Simulation summary

| Formula | Space group | Method | Remark | Magnetic moment [μB per atom] |
|---|---|---|---|---|
| O6ReSr2Tc | R-3 | DFT (r2SCAN) | - | 0.0 |
| Al4Mn3Rh | P4/mmm | DFT (r2SCAN) | the magnetic order is undecided | 0.3 |
| La3MnSb5 | P63/mcm | r2SCAN+rVV10 | - | 0.4 |
| BaFPdSb | P4/nmm | DFT (r2SCAN) | - | 0.0 |
| Br3Cs4I | Pm-3m | rev-vdW-DF2 | - | 0.0 |
| CuFe2Cr3S8 | R-3m | DFT (r2SCAN) | - | 0.0 |
| GdRhSi | Pnma | DFT (r2SCAN) | the magnetic order is undecided | 2.4 |
| magnesium hafnate | R3c | r2SCAN0 | - | 0.0 |
| Lu12Ni2Sn3 | I4/mmm | DFT (r2SCAN) | - | 0.0 |
| B2H13Li3Zn2 | C2 | DFT (PBE) | - | 0.0 |
| AuKTe2 | P4/mbm | r2SCAN+rVV10 | - | 0.0 |
| Na2ReCl6 | P-31m | r2SCAN+rVV10 | - | 0.0 |